{"compound": "Ni4GeSi", "space_group": "P21/m", "system": "slab: large", "method": "DFT (r2SCAN)", "remark": "+0.50 eV on another face", "adsorption energy of H less that of Cl by r2SCAN [eV]": 0.81}